With r2SCAN+rVV10, we obtain for tricarbonyl(trimethylenemethane)ruthenium adsorbed on a full inhibitor layer of FC6H4NH2 (bound by FC6H4NH2 → C6H5NF* + ½ H2; 2.5 per nm²), less one molecule per cell, on bare Ru(0001) surface (simulation cell cross-section 1.57 nm²) (remark: it binds more strongly between the inhibitors) a closest approach of the molecule's C to any surface Ru atom of 2.44 angstrom, a height of the precursor Ru atom above the topmost heavy atom of the undisturbed layer of 1.3 angstrom and a total Bader charge of the adsorbed molecule of -0.12 e.